Computed values

Q: What does HSE06 hybrid DFT give for a C_O center in bixbyite dysprosium oxide?
A: The distance from the C atom to its nearest neighbour, O (charge +6) is 1.39 Å and the displacement of the C atom from the lattice site (charge +6) is 2.65 Å.